Simulation summary

CaScZn4 (F-43m) | r2SCAN | L*: 86 | color coordinate a*: -4 | CIELAB yellow-blue coordinate b*: 33 | CIELAB chroma C*: 34
YRu3Si2 (P6/mmm) | r2SCAN | L*: 78 | color coordinate a*: 0.00 | CIELAB yellow-blue coordinate b*: 11 | CIELAB chroma C*: 11
LaScTiIr2 (I-4m2) | r2SCAN | L*: 75 | color coordinate a*: -1 | CIELAB yellow-blue coordinate b*: 2 | CIELAB chroma C*: 2
InSnSb (R3m) | r²SCAN+rVV10 | L*: 88 | color coordinate a*: 0.00 | CIELAB yellow-blue coordinate b*: -1 | CIELAB chroma C*: 1
NbVZn4 (F-43m) | r2SCAN | L*: 79 | color coordinate a*: 1 | CIELAB yellow-blue coordinate b*: 0.00 | CIELAB chroma C*: 1
Sc5IrAu2 (Pbam) | r2SCAN | L*: 75 | color coordinate a*: 0.00 | CIELAB yellow-blue coordinate b*: 9 | CIELAB chroma C*: 9
TcAl4 (Cm) | r2SCAN | L*: 76 | color coordinate a*: 0.00 | CIELAB yellow-blue coordinate b*: -2 | CIELAB chroma C*: 2
Cu2AuGeS4 (I-42m) | r2SCAN | L*: 57 | color coordinate a*: -4 | CIELAB yellow-blue coordinate b*: 5 | CIELAB chroma C*: 7
MgHf4Ir5 (P4/mmm) | r2SCAN | L*: 71 | color coordinate a*: 8 | CIELAB yellow-blue coordinate b*: 5 | CIELAB chroma C*: 9
Ti5Ta5P6 (Amm2) | r2SCAN | L*: 79 | color coordinate a*: 1 | CIELAB yellow-blue coordinate b*: 3 | CIELAB chroma C*: 3
LaYPdCu (F-43m) | r2SCAN | L*: 73 | color coordinate a*: -5 | CIELAB yellow-blue coordinate b*: 10 | CIELAB chroma C*: 11
Ba3Ga2Al3 (P6_3/mmc) | r2SCAN | L*: 77 | color coordinate a*: 0.00 | CIELAB yellow-blue coordinate b*: 1 | CIELAB chroma C*: 1
Ta5Ga3 (I4/mcm) | r2SCAN | L*: 74 | color coordinate a*: 1 | CIELAB yellow-blue coordinate b*: 1 | CIELAB chroma C*: 1
Sr2Cu2O5 (Pbam) | r2SCAN | L*: 75 | color coordinate a*: -2 | CIELAB yellow-blue coordinate b*: -1 | CIELAB chroma C*: 3
PtCuAu2 (R3m) | r2SCAN | L*: 83 | color coordinate a*: 1 | CIELAB yellow-blue coordinate b*: 5 | CIELAB chroma C*: 5
YCu4In (F-43m) | r2SCAN | L*: 87 | color coordinate a*: 0.00 | CIELAB yellow-blue coordinate b*: 6 | CIELAB chroma C*: 6
InCrSeF2 (P4/mmm) | r2SCAN | L*: 67 | color coordinate a*: 10 | CIELAB yellow-blue coordinate b*: 35 | CIELAB chroma C*: 36
LaSc2Zn6 (P6/mmm) | r2SCAN | L*: 78 | color coordinate a*: 4 | CIELAB yellow-blue coordinate b*: 1 | CIELAB chroma C*: 4
NiRhSn2 (Pnnm) | r2SCAN | L*: 78 | color coordinate a*: 3 | CIELAB yellow-blue coordinate b*: 5 | CIELAB chroma C*: 6
Sc4GaC2Sb (P-6m2) | r2SCAN | L*: 76 | color coordinate a*: 0.00 | CIELAB yellow-blue coordinate b*: 9 | CIELAB chroma C*: 9
Ti3NiIr2In2Al (Amm2) | r2SCAN | L*: 78 | color coordinate a*: 3 | CIELAB yellow-blue coordinate b*: 0.00 | CIELAB chroma C*: 3
CaMgZnAl (F-43m) | r2SCAN | L*: 88 | color coordinate a*: -2 | CIELAB yellow-blue coordinate b*: 12 | CIELAB chroma C*: 12
Y4N3F (Cmmm) | r2SCAN | L*: 66 | color coordinate a*: 17 | CIELAB yellow-blue coordinate b*: 44 | CIELAB chroma C*: 47
CaRh4P2 (P4_2/mnm) | r2SCAN | L*: 84 | color coordinate a*: 0.00 | CIELAB yellow-blue coordinate b*: 2 | CIELAB chroma C*: 2